Simulation summary

Ca$_{2}$MnBr$_{6}$ (C2/m, No. 12) / SCAN (remark: doubtful) / effective mass of electrons: 1.94 m_e
RbTlI$_{2}$ (R3m, No. 160) / HSE06 / effective mass of electrons: 0.38 m_e
Al$_{2}$SiO$_{5}$ (Cmcm, No. 63) / PBEsol / effective mass of electrons: 0.40 m_e
FrLi$_{2}$P (Pmmn, No. 59) / PBEsol / effective mass of electrons: 0.18 m_e
PtS2Cl2 (C2/m) / r2SCAN+D3(BJ) (remark: doubtful) / effective mass of electrons: 1.00 m_e
MgSiPAs (Cc, No. 9) / PBEsol / effective mass of electrons: 0.35 m_e
CsPbBiCl6 (P312) / r2SCAN+rVV10 / effective mass of electrons: 0.80 m_e
Al$_{3}$In$_{2}$P$_{2}$Sb$_{3}$ (Imm2, No. 44) / r²SCAN (remark: doubtful) / effective mass of electrons: 0.19 m_e
YAgSSe (R-3m) / HISS / effective mass of electrons: 0.33 m_e
In3GaSe4Te4 (P1) / PBEsol / effective mass of electrons: 0.14 m_e
ThOPo (P4/nmm, No. 129), two-dimensional (2D) nanosheet, layer count 1 / HISS / effective mass of electrons: 0.23 m_e
Cu$_{2}$MoSe$_{4}$ (I$\bar{4}$2m, No. 121), two-dimensional (2D) nanosheet, 3L / LDA / effective mass of electrons: 0.86 m_e
CaPb$_{2}$SnTeS$_{3}$ (Pm, No. 6) / r²SCAN / effective mass of electrons: 0.36 m_e
Cs$_{2}$MgZnAg$_{2}$S$_{4}$ (C222, No. 21) / WC (remark: doubtful) / effective mass of electrons: 0.41 m_e
Al1 Bi1 Pt2 Zr2 (No. 122) / PBEsol / effective mass of electrons: 0.74 m_e
CsCdBr$_{2}$Cl (P4/mmm, No. 123) / PBEsol / effective mass of electrons: 0.18 m_e